DFT results

Task: estimate the HSE result for the Mn_{Ga}–Zn_{Ga} complex in GaN (charge -1, spin 2, about Cs symmetry, nucleus: Ga with 4 N at 1.92 to 1.95 Å, 3.2 Å from the atom with the most spin, mean of 2 alike) (remark: the isotropic part lacks core polarization).
Answer: isotropic hf interaction constant a of ⁶⁹Ga 12.4 MHz and Ga-69 dipolar hyperfine constant A_dip (A∥ = A_iso + 2A_dip) 0.87 MHz